First-principles data

amorphous InGaZnO4 of low density (4.75 g/cm³), In atom (neighbours O at 2.07, 2.09, 2.12, 2.17 and 2.28 Å; nearest metal Zn at 3.08 Å; 7.76 Å from the defect) at an O vacancy (charge +1; the missing O was bonded to 2 In, 1 Ga and 1 Zn; nearest metals Ga at 1.9 Å, Zn at 2.4 Å, In at 2.7 Å, In at 2.8 Å and Zn at 3.4 Å) by LAK on r²SCAN geometries (remark: a learned potential made the glass; this form is never the stable one in HSE06) => net s spin on the atom (in its PAW sphere) 0.002 electrons, net p spin on the atom (in its PAW sphere) 0.000 electrons, net d spin on the atom (in its PAW sphere) 0.000 electrons
gas-phase reaction SnCl2(C2H4) → SnCl2 + C2H4 by ωB97M-V//PBE0-D3(BJ) (remark: not checked against measurements; a ligand is only loosely held) => bond dissociation enthalpy at 298 K 31.7 kJ/mol, Gibbs energy of reaction at 298 K and 1 bar -5 kJ/mol, Gibbs energy of reaction at 500 K and 1 bar -33 kJ/mol, Gibbs energy of reaction at 700 K and 1 bar -59 kJ/mol
(2×1) Si0.5Ge0.5(100) with one hydrogen atom chemisorbed on each atom of the surface dimers, etch step (*GeH)(*Si)2SiF + HF(g) + H2O(g) → (*Si)2SiF2 + *GeH2 + H2O(g) (HF breaking the Si-Ge dimer bond, with H2O as the proton's relay), reactant geometry at Si: r(Si–F) = 1.62, r(Si–Si) = 2.35 and 2.36, r(Si–Ge) = 2.46 Å, scissile bond 2.46 Å, A_cell = 1.22 nm² by transition-state theory on RPBE//r²SCAN+rVV10 (remark: r2SCAN+rVV10 missed its lab check on barriers; one random arrangement of the alloy) => log10 of the rate constant of crossing the barrier in s⁻¹ (from the adsorbed state, 25 °C) -6.1, log10 of the rate constant of crossing the barrier in s⁻¹ (from the adsorbed state, 250 °C) 1.1
W2OsB2 in Pnnm, r2SCAN structure, axes c < a < b by LAK => product ρλ of resistivity and mean free path (constant mean free path, along a) 19.4 ×10⁻¹⁶ Ω m², product ρλ of resistivity and mean free path (constant mean free path, along b) 14.7 ×10⁻¹⁶ Ω m², product ρλ of resistivity and mean free path (constant mean free path, along c) 10.8 ×10⁻¹⁶ Ω m², product ρλ of resistivity and mean free path (constant mean free path, from the conductivity's mean over directions) 14.1 ×10⁻¹⁶ Ω m²